According to r2SCAN meta-GGA, an O atom (bonded to 3 In and 1 Zn; 2.55 Å from the defect) at an O vacancy holding one H (charge +1; as H on metal; the missing O was bonded to 2 In and 1 Ga; nearest metals In at 1.9 Å, In at 2.1 Å, Ga at 2.7 Å, Ga at 3.1 Å and Ga at 3.4 Å) in amorphous In-Ga-Zn-O (In:Ga:Zn = 3:2:1) (remark: not checked against measurements; a learned potential made the glass; without the cell's charged background, about 0.2 eV higher per unit of positive charge; with the core hole its sign may differ) has an initial-state O 1s core-level binding energy shift relative to the O average in the defect-free film of -0.19 eV and a defect-induced initial-state shift in the O 1s binding energy of the same atom of 0.07 eV. At the r2SCAN meta-GGA level, an O atom (bonded to 1 In and 2 Ga; 2.45 Å from the defect) at an O vacancy (charge +2; the missing O was bonded to 2 In and 1 Ga; nearest metals In at 2.3 Å, Ga at 2.7 Å, In at 2.8 Å, Ga at 3.1 Å and Ga at 3.3 Å) in amorphous In-Ga-Zn-O (In:Ga:Zn = 1:4:1) (remark: not checked against measurements; a learned potential made the glass; without the cell's charged background, about 0.2 eV higher per unit of positive charge; with the core hole its sign may differ) shows an initial-state O 1s core-level binding energy shift relative to the O average in the defect-free film of 0.56 eV and a defect-induced initial-state shift in the O 1s binding energy of the same atom of 0.59 eV. According to r2SCAN meta-GGA, an O atom (bonded to 2 Ga and 1 Zn; 3.10 Å from the defect) (the higher in shift of 2 such) at an O vacancy (charge 0; the missing O was bonded to 1 Ga and 3 Zn; nearest metals Zn at 1.4 Å, Zn at 1.8 Å, Zn at 2.1 Å, Ga at 2.2 Å and Ga at 3.5 Å) in amorphous GaZnO_x (Ga/Zn = 1/1) (remark: not checked against measurements; a learned potential made the glass; with the core hole its sign may differ) has an initial-state O 1s core-level binding energy shift relative to the O average in the defect-free film of 0.04 eV and a defect-induced initial-state shift in the O 1s binding energy of the same atom of -0.14 eV. According to r2SCAN meta-GGA, an O atom (bonded to 2 In and 2 Zn; 3.95 Å from the defect) at an O vacancy holding one H (charge -1; as H on metal; the missing O was bonded to 3 In; nearest metals In at 1.4 Å, In at 2.2 Å, In at 2.6 Å, In at 3.6 Å and Ga at 3.8 Å) in amorphous In-Ga-Zn oxide (In:Ga:Zn = 4:1:1) (remark: not checked against measurements; a learned potential made the glass; metals trap two of the electrons, and in HSE06 such forms are almost never as stable as charge +1; includes a lasting rearrangement of the glass; without the cell's charged background, about 0.2 eV higher per unit of positive charge; with the core hole its sign may differ) has an initial-state O 1s core-level binding energy shift relative to the O average in the defect-free film of -0.66 eV and a defect-induced initial-state shift in the O 1s binding energy of the same atom of -0.09 eV.